DFT results

Within r2SCAN+rVV10, YbHgSn2P2 (P-3m1) is found to have an E_form of -0.50 eV/atom.
Within r2SCAN meta-GGA, GaGd₃O₆ (Cmc2₁) is found to have a calculated energy band gap of 4.15 eV.
Within r2SCAN meta-GGA, Sc4Hf3TaN8 (R-3m) is found to have a bulk modulus B_0 of 252 GPa.
Within r2SCAN+U, V₂NiO₆(100) surface (P-1) is found to have a γ_surf of 0.72 J/m².
Within HSE06 hybrid DFT, LiCa2AsSe (P63/mmc) is found to have a calculated energy band gap of 2.05 eV.
Within r2SCAN meta-GGA, Ta₂CN (P6₃/mmc) is found to have a bulk modulus B_0 of 329 GPa.
Within r2SCAN meta-GGA, DyHCl (P4/nmm) is found to have a bulk modulus B_0 of 31 GPa.
Within r2SCAN+U, VCuO₃ (R3c) is found to have an E_form of -1.73 eV/atom.
Pt₃SbP₅ (P3) was studied in HSE06 hybrid DFT, where its calculated E_g (direct) equals 1.39 eV, its calculated band gap with SOC equals 1.16 eV, its density equals 9.62 g/cc and its energy relative to the most stable decomposition products equals 84 meV atom⁻¹.
Within r2SCAN meta-GGA, Sr₃SiO₅ (P6₃mc) is found to have an E_form of -3.18 eV/atom.
Os₄GeSi₇ (Cc) was studied in r2SCAN meta-GGA, where its E_form equals -0.40 eV/atom.
Within r2SCAN meta-GGA, Co₂FeMn (Fm-3m) is found to have a bulk modulus B_0 of 200 GPa.
Within r2SCAN meta-GGA, MgMo9Zn7Al18Ge (P1) is found to have a density of 5.95 g/cc, a cohesive energy (E_coh) of 3.92 eV/atom and a density of states at the Fermi level of 0.154 per eV per atom.
Al₂AgNaF₈ (P2₁/m) was studied in HSE06 hybrid DFT, where its E_form equals -3.18 eV/atom.
Within HSE06 hybrid DFT, DyCuO2 (R-3m) is found to have a density of 6.97 g/cc and an energy relative to the most stable decomposition products of -11 meV atom⁻¹.
Zr4TiN (C2/c) was studied in r2SCAN meta-GGA, where its density equals 6.16 g/cc, its energy relative to the most stable decomposition products equals 33 meV atom⁻¹, its cohesive energy (E_coh) equals 6.04 eV/atom and its density of states at the Fermi level equals 0.59 per eV per atom.